r²SCAN predicts that monoclinic CaIrO₄ in P2₁/c has an electronic density of states near the Fermi level (within about 0.4 eV) of 0.451 states/eV per atom, a near-E_F spin polarization of 45.10 % and a highest spin magnetic moment among all atomic sites of 0.415 Bohr magnetons.

r²SCAN gives neutral H at an interstitial site (Hᵢ) in tetragonal BaCa₄Zn in P4/mmm (24-atom supercell) an electronic density of states near the Fermi level (within about 0.4 eV) of 1.018 states/eV per atom.

PBEsol gives a (100)-oriented surface of tetragonal AgCuIn₂S₄ in I4̄2m (14.1 Å thick film) an E_surf of 0.95 J/m^2.

rVV10 gives rhombohedral Ti₂Mo₃ in R3̄m a calculated bandgap energy of 0.00 eV.